Simulation summary

24R-SiC, uniaxial [11$\bar{2}$0] strain of +0.75% by GFN1-xTB (tight binding) => reciprocal of the direction-averaged inverse hole effective mass 0.925 m_e [expt.: unstrained SiC (α, hexagonal, P63mc): hole mass 1 m_e]